{"compound": "Cs₃NaPb₄", "space_group": "P2₁/m, #11", "system": "Sb-for-Pb substitution (Sb_Pb) (5-fold site), substituted fraction x = 1/16", "method": "r2SCAN+rVV10", "remark": "doubtful", "substitution energy [eV]": -0.08}
{"compound": "Cu₂ZnSiSTe₃", "space_group": "Cm, #8", "system": "As-for-Te substitution (As_Te) (site 1 of 2), substituted fraction x = 1/12", "method": "GGA-PBEsol", "substitution energy [eV]": 0.50}